Task: estimate the r²SCAN+U+rVV10 result for Co$_{3}$TeO$_{8}$ in R-3m, rhombohedral.
Answer: ε$_{1}$ at 633 nm 6.0 and imaginary permittivity ε″ at 633 nm 0.64